DFT results

m-HfO2(-111), initially bare, θ(HCl) = 6.9 nm⁻², removal of one surface atom as H2O(g), 1.31 nm² surface cell
functional: rev-vdW-DF2//r2SCAN+rVV10
remark: not checked against measurements; a rebuilt layer, which a real surface needn't reach; an upper bound
E_rem, lowest value among the sites found, any ligands sourced from the surface: 1.25 eV

Ge–N bond scission in Ge(OH)3-NH2 (oxidized Ge nitride surface cluster) by aqueous H2O2 with retention of the O–O bond, explicit solvation by 3 further H2O, 1 mol dm⁻³ etchant, by an associative mechanism
functional: ωB97M-V/C-PCM//B3LYP-D4
remark: this method missed its lab check
Gibbs energy of activation at 25 °C taken as the largest increase from the reactants or any preceding minimum: 54.2 kJ/mol
log10 k (Eyring, per bond, k in s⁻¹, 25 °C, 1 M etchant): 3.3

cubic Pt (platinum) (Fm-3m), H adatom on the (111) surface, vicinal (332) face without reconstruction, 12.8 Å terraces separated by close-packed B ledges (triangular microfacets), one H per 8.3 Å of ledge, occupying an fcc hollow at the centre of the terrace and bonding to 3 terrace Pt
functional: RPBE on rescaled PBEsol geometries
remark: not checked against measurements; a single point with large forces left, so relaxing it would change the energy
E − E(most stable terrace site): 0.07 eV

zinc-blende GeSi (F-43m), Ni on Ge's site, ordered model, neutral
functional: r2SCAN + T-matrix and Boltzmann transport
remark: this method missed its lab check; rough, as it's largely extrapolated to long waves; rough, as its electronic state depends on the k-points; the real, disordered material conducts heat much less well
κ_lat(300 K) at a defect concentration of 1×10²¹ cm⁻³: 6.09 W m-1 K-1

Si(OSiH3)2(CH3)-OSiH3 + H2O reaction (aqueous, H2SO4-assisted, Si-O cleavage, low-k OSG cluster model), 1 M pre-complexed etchant, +3 explicit H2O, associative route
functional: PBE0-D3(BJ)/SMD//B3LYP-D4
remark: this method missed its lab check
Gibbs free energy of association of the separated reactants into the reactant complex at 25 °C: 28.0 kJ/mol
Gibbs free energy of the intermediate (adduct) relative to the separated reactants at 25 °C: 88.9 kJ/mol
ΔG‡ of the second TS (Si–O scission with H transfer, 25 °C) measured from the separated reactants: 90.8 kJ/mol
Gibbs free energy change from the separated reactants to the product complex at 25 °C: 36.6 kJ/mol

α-Ti (P63/mmc), Cu migration by the vacancy mechanism, path: the lowest for long-range travel within one plane, on Ti's site, paired with a vacancy of Ti
functional: PBEsol
remark: a rival form or path lies close; this method missed its lab check
activation energy for migration under hydrostatic strain, volume change -1.5%: 0.875 eV
activation energy for migration under hydrostatic strain, volume change +1.5%: 0.823 eV
migration energy at -2% biaxial strain in the (001) plane: 0.958 eV
migration energy at +2% biaxial strain in the (001) plane: 0.714 eV
E_m under [100] uniaxial stress at -1% strain (most favourable orientation): 0.831 eV
E_m under [100] uniaxial stress at +1% strain (most favourable orientation): 0.836 eV

Lu-doped wurtzite AlN with Lu on 33.3% of cation sites, (0001) film, -3% biaxial strain, one Al32Lu16N48 SQS
functional: r2SCAN+rVV10
unit-cell volume per cation site: 23.55 Å3
c/a: 1.641
average internal parameter u: 0.3787
mean in-plane stress (tensile positive): -9.2 GPa

amorphous In-Zn-O with In:Zn = 1:5, O atom (bonded to 2 In and 2 Zn; 2.61 Å from the defect) at an O vacancy (charge 0; the missing O was bonded to 3 In and 2 Zn; nearest metals In at 1.5 Å, Zn at 2.2 Å, Zn at 2.3 Å, In at 2.6 Å and In at 2.6 Å)
functional: r²SCAN
remark: such values missed their lab check; a learned potential made the glass; the sign means little, as η is near 1
¹⁷O NMR quadrupolar coupling parameter C_Q: -2.75 MHz
asymmetry parameter η of the electric field gradient tensor: 0.95

AlN (aluminum nitride) (P6_3mc), ordered Be-for-Al substitution (1 per 8 Al sites), wurtzite phase, neutral Al7BeN8 cell with P3m1 symmetry, sheared on the (10-10) plane in the [-12-10] direction, all other stresses relaxed to zero
functional: r²SCAN
elastic strain energy per atom at a shear strain of 1.4%: 0.6 meV per atom
elastic strain energy per atom at a shear strain of 3.5%: 3.7 meV per atom
elastic strain energy per atom at a shear strain of 7%: 15.2 meV per atom
elastic strain energy per atom at a shear strain of 10.5%: 34.4 meV per atom
elastic strain energy per atom at a shear strain of 14%: 60.7 meV per atom
elastic strain energy per atom at a shear strain of 17.5%: 93.1 meV per atom

reaction 3 MoO2Cl2(g) + 4 H2(g) → Mo(s) + 2 MoOCl3(g) + 4 H2O(g)
functional: optB88-vdW//rev-vdW-DF2
remark: this method missed its lab check, putting depositions too far uphill
E_elec(products) − E_elec(reactants): 1.01 eV
ΔG_rxn (200 °C, each gas at 1 bar): 1.80 eV
ΔG_rxn (300 °C, each gas at 1 bar): 1.82 eV
ΔG_rxn (400 °C, each gas at 1 bar): 1.85 eV

gaseous HfCp2(OMe)⁺, singlet, cation of: bis(cyclopentadienyl)(methoxo)hafnium
functional: ωB97X-D3(BJ)
shortest Hf–C bond length (central atom to ligand): 2.463 Å
max. central atom-ligand distance d(Hf-C): 2.506 Å
Hf–O separation: 1.898 Å
∠Cp–Hf–Cp: 133 °
narrowest Cp-Hf-O angle: 113 °
max ∠(Cp–Hf–O): 114 °

an isolated pair of neutral V and Cd atoms, lowest electronic state found, relative to the separate atoms
functional: scalar-relativistic PBE0
remark: not checked against measurements
interaction potential at an internuclear distance of 2 Å: 2.746 eV
interaction potential at an internuclear distance of 2.2 Å: 0.966 eV
interaction potential at an internuclear distance of 2.4 Å: 0.122 eV
interaction potential at an internuclear distance of 2.6 Å: -0.232 eV

gas-phase dissociative ionization e⁻ + AlMe2(OCH2CF3) → AlMe2 + OCH2CF3⁺ (rearranged) + 2 e⁻
functional: PBE0-D3(BJ)//ωB97X-D3(BJ)
remark: not checked against measurements
thermochemical onset at 0 K: 12.85 eV

reaction in which HO2⁻ in water oxidizes the silicon–silicon bond of the Si model cluster Si(SiH3)2(OH)-SiH3, 2 additional explicit water molecules, 1 M etchant, stepwise oxidation
functional: ωB97M-V/C-PCM//B3LYP-D4
remark: this method missed its lab check
Gibbs free energy of association of the separated reactants into the reactant complex at 25 °C: -12.3 kJ/mol
relative Gibbs energy of TS1 (Si-O formation, 25 °C, separated reactants taken as zero): 9.8 kJ/mol
Gibbs free energy of the intermediate (adduct) relative to the separated reactants at 25 °C: -2.7 kJ/mol
G(TS2) − G(separated reactants) for Si–O bond making, Si–Si and O–O bond breaking and H transfer at 25 °C: 2.9 kJ/mol
Gibbs free energy change from the separated reactants to the product complex at 25 °C: -538.7 kJ/mol

monoclinic (P21/c) Hf0.5Zr0.5O2 with V on 12.5% of the cation sites and N on 6.25% of the anion sites, stress-free, one quasi-random Hf14Zr14V4O60N4 cell
functional: PBEsol
remark: not checked against measurements
total energy difference with respect to the polar Pca2_1 polymorph: -43.2 meV per formula unit

one Bi atom on free-standing monolayer 1H-MoS2 with Re in place of one Mo
functional: rev-vdW-DF2 on r2SCAN+rVV10 geometries
remark: the same calculation in r2SCAN+rVV10 missed its lab check
E_bind at the most favourable binding site, free-atom reference, positive when bound: 0.43 eV
relative energy of the permeation transition state (reference: isolated atom): 5.77 eV
most favorable site energy, adatom on the perfect sheet as reference: -0.03 eV
energy of the penetration transition state referenced to the adatom on the pristine sheet: 6.17 eV